Simulation summary

With rev-vdW-DF2//r2SCAN+rVV10, we obtain for the etch step (*O)3SiF + HF(g) → (*O)2SiF2 + *OH (HF breaking the Si-O back bond) on α-quartz SiO$_{2}$ (10$\bar{1}$0) slab, vicinal silanol coverage 7.6 nm⁻² (1.31 nm² cell) (remark: r2SCAN+rVV10 missed its lab check on barriers; a lower path may exist) a barrier height ΔE‡ above the adsorbed pre-reaction complex of 1.74 eV, a transition state energy E$_{TS}$ referenced to the free reactants of 1.09 eV and a reverse barrier of 1.43 eV.
Calculations on the reaction Ge-H* + Hf(NEtMe)4 → Ge-NEtMe* + HfH(NEtMe)3 (ligand's swap with surface hydrogen) on Ge(100)-(2×1), with one H on each dimer atom (1.28 nm² cell) with r2SCAN+rVV10 (remark: not checked against measurements; crowded by its periodic images) yield a ΔE‡ (from the adsorbed state) of 0.98 eV, a relative energy of the transition state (zero = separated reactants) of 0.12 eV and a ΔE‡_rev (adsorbed products) of 0.27 eV.